Simulation summary

Q: What does r²SCAN+rVV10 give for the Ni (100)/ZrW2 (100) interface?
A: The work of separation is 5.03 J/m², the shortest distance across is 2.37 Å and the contact potential is 0.914 eV.